Within HSE12s+SOC, SnAuPdSc (F4̄3m, no. 216) is found to have a near-Fermi-level density of states (DOS, window half-width ≈ 0.2 eV) of 0.284 states/eV per atom and a Fermi velocity averaged over the Fermi surface of 7.738 10⁵ m/s.

GaAgSr₂ (Amm2, no. 38) was studied in HSE, where its near-Fermi-level density of states (DOS, window half-width ≈ 0.2 eV) equals 0.693 states/eV per atom and its Fermi velocity averaged over the Fermi surface equals 4.719 10⁵ m/s.

Within GGA-PBEsol, AlRuTa (I4mm, no. 107) (on the lattice of MoRuAl) is found to have a near-Fermi-level density of states (DOS, window half-width ≈ 0.2 eV) of 0.632 states/eV per atom, a Fermi velocity averaged over the Fermi surface of 3.077 10⁵ m/s, a directionally averaged bare plasma frequency of 3.756 eV, an intraband plasma frequency ω_p (E ∥ ab) of 3.743 eV, a Drude plasma energy ħω_p along the c axis of 3.784 eV and a direction-averaged ρλ of 11.90 10⁻¹⁶ Ω m².

Within HSE, InAsSnS (R3m, no. 160) (on the lattice of InSbSnS) is found to have a near-Fermi-level density of states (DOS, window half-width ≈ 0.2 eV) of 0.142 states/eV per atom.

WMo2 (P-1) (-1.5% biaxial strain in the (010) plane) was studied in optB88-vdW, where its near-Fermi-level density of states (DOS, window half-width ≈ 0.2 eV) equals 0.591 states/eV per atom.

NbRu2Pt (P4/mmm) was studied in r²SCAN, where its near-Fermi-level density of states (DOS, window half-width ≈ 0.2 eV) equals 0.702 states/eV per atom and its Fermi velocity averaged over the Fermi surface equals 4.905 10⁵ m/s.

NiCu₅Pt₂ (I4/mmm, no. 139) (+2% biaxial strain in the (100) plane, other dimensions held) was studied in r²SCAN (remark: doubtful: the average over energy may be far from the value at the Fermi level itself, and can even change the other way), where its near-Fermi-level density of states (DOS, window half-width ≈ 0.2 eV) equals 0.680 states/eV per atom.

Within rSCAN, Al₆PdLu₂ (P3̄m1, no. 164) is found to have a near-Fermi-level density of states (DOS, window half-width ≈ 0.2 eV) of 0.424 states/eV per atom.